DFT results

According to r2SCAN, CaTiSe2 in C2/m has a density of 4.56 g/cm³, an energy above competing phases of 76 meV/atom, a cohesive energy of 4.68 eV/atom and a states at Fermi level of 0.33 per eV per atom. At the r²SCAN+U level, tetragonal Ag3NiNbO5 in P4mm, no. 99 shows a density of 6.65 g/cm³, an energy above competing phases of 244 meV/atom and a states at Fermi level of 0.16 per eV per atom. According to LAK, Cs2RbK6P3 in P-3m1 has a density of 2.89 g/cm³ and an energy above competing phases of 19 meV/atom. At the r²SCAN+U level, rhombohedral MgMnScO4 in R-3m, no. 166 shows a density of 3.94 g/cm³ and an energy above competing phases of 42 meV/atom. According to r2SCAN, hexagonal VMoN2 in P63/mmc, no. 194 has a density of 7.54 g/cm³, an energy above competing phases of 131 meV/atom, a cohesive energy of 5.79 eV/atom and a states at Fermi level of 0.32 per eV per atom. At the r2SCAN level, orthorhombic BaSrGa2Se5 in Pca21, no. 29 shows a density of 4.97 g/cm³, an energy above competing phases of 28 meV/atom and a cohesive energy of 3.96 eV/atom. At the r2SCAN level, monoclinic TiTaOs8 in Pm, no. 6 shows a density of 19.96 g/cm³, an energy above competing phases of 145 meV/atom, a cohesive energy of 7.86 eV/atom and a states at Fermi level of 0.91 per eV per atom. At the r²SCAN+rVV10 level, orthorhombic CuNbCO5 in Pbca, no. 61 shows a density of 4.77 g/cm³, an energy above competing phases of 73 meV/atom and a cohesive energy of 5.95 eV/atom. At the r²SCAN+rVV10 level, monoclinic RhSbTeO6 in P21, no. 4 shows a density of 6.70 g/cm³, an energy above competing phases of 25 meV/atom and a cohesive energy of 4.39 eV/atom. According to r²SCAN+U, monoclinic CaCu2O3 in C2/c, no. 15 has a density of 5.16 g/cm³. At the r2SCAN level, orthorhombic TiAu4 in Pnma, no. 62 shows a density of 16.34 g/cm³ and a states at Fermi level of 0.409 per eV per atom. According to r2SCAN, tetragonal Mn2Co2Al3 in I4/mmm, no. 139 has a density of 5.96 g/cm³, an energy above competing phases of 42 meV/atom, a cohesive energy of 4.18 eV/atom and a states at Fermi level of 0.39 per eV per atom. According to r²SCAN+U, CuVF4 in P21212 has a density of 4.42 g/cm³, an energy above competing phases of 121 meV/atom and a states at Fermi level of 0.57 per eV per atom. According to r²SCAN+rVV10, Mn2Sc2S5 in C2/m has a density of 3.20 g/cm³, an energy above competing phases of 47 meV/atom and a cohesive energy of 5.10 eV/atom. At the r2SCAN level, BaCaPtAs2 in P21 shows a density of 6.60 g/cm³, an energy above competing phases of 68 meV/atom and a cohesive energy of 4.25 eV/atom. At the r2SCAN level, rhombohedral GaBS3 in R-3c, no. 167 shows a density of 3.44 g/cm³, an energy above competing phases of 202 meV/atom and a cohesive energy of 4.03 eV/atom. According to r2SCAN, tetragonal Zr4TaW2Tc3C5 in P4/mmm, no. 123 has a density of 10.43 g/cm³, a cohesive energy of 7.55 eV/atom and a states at Fermi level of 0.176 per eV per atom. According to r2SCAN, SrTaSO7 in P1 has a density of 5.05 g/cm³, an energy above competing phases of 51 meV/atom and a cohesive energy of 5.75 eV/atom. At the r²SCAN+rVV10 level, tetragonal AsTeO4Br in I4/mmm, no. 139 shows a density of 4.08 g/cm³, an energy above competing phases of 71 meV/atom and a cohesive energy of 3.64 eV/atom. According to r²SCAN+rVV10, rhombohedral Hg9(AsO4)4 in R3c, no. 161 has a density of 9.11 g/cm³, an energy above competing phases of -9 meV/atom and a cohesive energy of 3.15 eV/atom. At the r2SCAN level, monoclinic Ni4Pd4H in C2/m, no. 12 shows a density of 10.29 g/cm³, a cohesive energy of 4.12 eV/atom and a states at Fermi level of 0.738 per eV per atom. According to r2SCAN, BaTiP2 in I-42d has a density of 3.69 g/cm³ and a cohesive energy of 4.41 eV/atom. According to r2SCAN, MnCo2CuInSi in P4mm has a density of 7.74 g/cm³, an energy above competing phases of 54 meV/atom, a cohesive energy of 4.23 eV/atom and a states at Fermi level of 0.33 per eV per atom. At the r2SCAN level, KNO3 phase IV in Pnma shows a density of 2.40 g/cm³ and a cohesive energy of 3.89 eV/atom. When KNO3 (Pnma) is measured, the density is 2.109 g/cm³ (α, orthorhombic, G0_2) and the cohesive energy is 1804.1 kJ/mol (298 K).